When Y3Li2SrS6 (space group C2/m) is calculated with DFT (LDA) (remark: doubtful: it includes the strain energy of another functional's geometry), the E_f is -2.07 eV atom⁻¹.

We ran DFT-PBEsol on TaAu3Se4 (space group Imm2) and found that its E_f is -0.14 eV atom⁻¹.

When ordered In0.625Ga0.375As (space group Pmm2) is calculated with DFT-r2SCAN, the E_f is -0.40 eV atom⁻¹.

When Na8AgAuBr6 (space group Immm) is calculated with SG4 (remark: doubtful: it includes the strain energy of another functional's geometry), the E_f is -1.09 eV atom⁻¹.

When ordered Zr1.5Ti1.5Sn (space group P-6m2) is calculated with DFT-HSE06 (remark: doubtful: it includes the strain energy of another functional's geometry), the E_f is -0.30 eV atom⁻¹.

We ran PET-MAD-S 1.6 (machine-learned potential) on Ag3Al5 (space group Cm) and found that its E_f is -0.02 eV atom⁻¹.

We ran WC on CdZnSSe (space group P63mc) and found that its E_f is -0.64 eV atom⁻¹.

We ran DFT-PBEsol on MoCsSO6 (space group P312) (remark: doubtful) and found that its E_f is -1.57 eV atom⁻¹.

When ZnCu2IrSc4 (space group R-3m) is calculated with PET-OMAD-S (machine-learned potential), the E_f is -0.53 eV atom⁻¹.

We ran AM05 on TaGe (space group P63/mmc) (remark: doubtful: it includes the strain energy of another functional's geometry) and found that its E_f is -0.20 eV atom⁻¹.

When Sn2Zn2Au2Sc3 (space group Cm) is calculated with vdW-DF3-opt2, the E_f is -0.60 eV atom⁻¹.

When RuSn4 (space group P3121) is calculated with BEEF-vdW, the E_f is -0.08 eV atom⁻¹.

When BiIn2P (space group P-4m2) is calculated with rSCAN (remark: doubtful: it includes the strain energy of another functional's geometry), the E_f is -0.15 eV atom⁻¹.

When MgPbZnSe3 (space group P3m1) is calculated with DFT (LDA) (remark: doubtful: it includes the strain energy of another functional's geometry), the E_f is -0.69 eV atom⁻¹.

When NiCuBa4F12 (space group C2/m) is calculated with DFT-PBEsol (remark: doubtful), the E_f is -3.10 eV atom⁻¹.

When Al4Ni2AgIr (space group R-3m) is calculated with DFT (LDA), the E_f is -0.59 eV atom⁻¹.

We ran DFT-PBEsol on RuCsO3 (space group R-3m) and found that its E_f is -1.29 eV atom⁻¹.

When Mo2ZrC2 (space group Immm) is calculated with SCAN+rVV10 (remark: doubtful: it includes the strain energy of another functional's geometry), the E_f is -0.40 eV atom⁻¹.

We ran DFT-PBEsol on Cu7Ag (space group Fm-3m) and found that its E_f is 0.06 eV atom⁻¹.

When GaAlCo12Ta2 (space group I4/mmm) is calculated with DFT-PBEsol, the E_f is -0.17 eV atom⁻¹.

We ran DFT-PBEsol on Ga3Cu (space group Cmmm) and found that its E_f is 0.03 eV atom⁻¹.

When C16H8N2 (space group P-1) is calculated with r2SCAN+rVV10 (remark: doubtful: it includes the strain energy of another functional's geometry), the E_f is 0.07 eV atom⁻¹.

When Pb5SiO8 (space group P-1) is calculated with LAK (remark: doubtful: it includes the strain energy of another functional's geometry), the E_f is -1.61 eV atom⁻¹.

We ran r2SCAN+rVV10 on TiW2Se6 (space group P-6m2) and found that its E_f is -0.78 eV atom⁻¹.

We ran N12 on WZn2O4 (space group C2/c) (remark: doubtful: it includes the strain energy of another functional's geometry) and found that its E_f is -1.55 eV atom⁻¹.

When Al3Sc2YN6 (space group Cm) is calculated with DFT-r2SCAN (remark: doubtful: it includes the strain energy of another functional's geometry), the E_f is -1.58 eV atom⁻¹.

When ZrScTi2Ni8In4 (space group I4/mmm) is calculated with PET-OMat-S (machine-learned potential), the E_f is -0.39 eV atom⁻¹.

We ran DFT-PBEsol on Ga2Fe5Si (space group I4/mmm) and found that its E_f is -0.28 eV atom⁻¹.

We ran r2SCAN+D3(BJ) on MgCdGe2As4 (space group P1) (remark: doubtful: it includes the strain energy of another functional's geometry) and found that its E_f is -0.24 eV atom⁻¹.

We ran DFT-HSE06 on Sn5S2Se4Te4 (space group P3m1) (remark: doubtful: it includes the strain energy of another functional's geometry) and found that its E_f is -0.20 eV atom⁻¹.

We ran DFT-HSE06 on GaPt2La (space group P63/mmc) (remark: doubtful: it includes the strain energy of another functional's geometry) and found that its E_f is -1.16 eV atom⁻¹.

We ran vdW-DF2 on ZnPt2La3Mg3 (space group P-62m) (remark: doubtful: it includes the strain energy of another functional's geometry) and found that its E_f is -0.79 eV atom⁻¹.